DFT results

Task: estimate the HSE06 result for a Pb atom occupying an Al lattice site (next to 1 Al and 3 S) in hexagonal Al2SeS (P-6m2) (1/16 substitution) (remark: doubtful).
Answer: calculated largest gap near EF 1.298 eV, cell spin magnetic moment 0.500 μ_B and largest local spin magnetic moment μ_spin 0.022 μ_B

Task: estimate the HSE06@PBE result for Ge2SbAsTe5 (P3m1) (remark: doubtful: the step to a band edge, which was taken from another method's bands, may not hold here).
Answer: calculated largest gap near EF 0.335 eV and calculated highest occupied to lowest unoccupied eigenvalue gap 0.335 eV

Task: estimate the HSE03 result for Ga substituting for Si (site 3 of 3) in HfSiC2 (P3m1) (1 in 9).
Answer: calculated largest gap near EF 1.133 eV and calculated highest occupied to lowest unoccupied eigenvalue gap 0.000 eV

Task: estimate the RPBE result for a neutral Ta vacancy in TaNbO5 (Pmc21) (28-atom cell).
Answer: calculated largest gap near EF 1.856 eV and calculated highest occupied to lowest unoccupied eigenvalue gap 0.000 eV

Task: estimate the PBE+U result for cuprite Cu2O.
Answer: calculated largest gap near EF 0.679 eV and calculated highest occupied to lowest unoccupied eigenvalue gap 0.679 eV
Experiment gives it a band gap of 2.17 eV (0 K).

Task: estimate the GFN1-xTB (tight binding) result for SiGe (P-3m1).
Answer: calculated largest gap near EF 0.243 eV and calculated highest occupied to lowest unoccupied eigenvalue gap 0.243 eV
Measurements on Si0.5Ge0.5 (alloy, amorphous) find an optical gap of 1.43 eV (film, hydrogenated a-Si,Ge:H, about 50 at.% Ge, magnetron sputtered, Tauc plot).

Task: estimate the PBEsol result for an Al atom occupying a C lattice site in monoclinic Si2CO6 (C2) (1/4 substitution).
Answer: calculated largest gap near EF 6.013 eV and calculated highest occupied to lowest unoccupied eigenvalue gap 0.000 eV

Q: What does PBEsol give for a Sr atom occupying a K lattice site in tetragonal KLiTe (P4/nmm) (1/8 substitution)?
A: The calculated largest gap near EF is 2.290 eV and the calculated highest occupied to lowest unoccupied eigenvalue gap is 0.000 eV.